Computed values

gaseous Cr(CO)4(PMe3), name: tetracarbonyl(trimethylphosphine)chromium / r2SCAN-D4//ωB97X-D3(BJ) (remark: not checked against measurements; the double hybrid and the other functionals disagree; a ground state's spin is unsure) / adiabatic ionization energy: 7.35 eV
gaseous NMe2, name: dimethylaminyl radical / B2GP-PLYP-D3(BJ)//ωB97X-D3(BJ) (remark: not checked against measurements) / adiabatic ionization energy (the cation is rearranged): 5.73 eV
gaseous Mn(OH)(acac), name: (acetylacetonato)(hydroxo)manganese / B2GP-PLYP-D3(BJ)//ωB97X-D3(BJ) (remark: not checked against measurements) / adiabatic ionization energy: 7.71 eV / vertical electron affinity: -0.06 eV / adiabatic electron affinity: 0.29 eV / anion vertical detachment energy: 0.57 eV
gaseous Sc(OEt)2, name: diethoxoscandium / ωB97M-V//ωB97X-D3(BJ) (remark: not checked against measurements) / adiabatic ionization energy: 5.58 eV
gaseous WCl5(OSiMe3), name: pentachloro(trimethylsiloxo)tungsten / r2SCAN-D4//ωB97X-D3(BJ) (remark: not checked against measurements; the ion is at best metastable) / adiabatic ionization energy: 9.32 eV
gaseous Se(NH2)(NEt2), name: amido(diethylamido)selenium / B2GP-PLYP-D3(BJ)//ωB97X-D3(BJ) (remark: not checked against measurements; the ion is at best metastable) / adiabatic ionization energy: 7.18 eV / adiabatic electron affinity: -0.06 eV / anion vertical detachment energy: 1.42 eV